We ran r2SCAN on B substituting for Zn (site 2 of 2) in CdHgZn2Te4 (R3m) (1 in 8) and found that its theoretical highest occupied to lowest unoccupied eigenvalue gap is 0.000 eV and its theoretical largest energy gap near the Fermi level is 0.213 eV.